Crystal  Space group  System  Theory  Remark  Substitution energy [eV]
TiZrCN  R3m  O-for-N substitution, 1 of 7 replaced  PBEsol  -  -1.90
T′-La₂CuO₄  -  Br-for-O substitution (6-fold site), 1 of 20 replaced  HSE06  -  1.90
enargite-type Cu₃PSe₄  -  S-for-Se substitution (site 3 of 3), 1 of 16 replaced  r²SCAN  -  -0.27
NaAg3S2  Fd-3m  Au substituting for Ag, 1 in 12  BLYP  doubtful: it includes the strain energy of another functional's geometry  0.07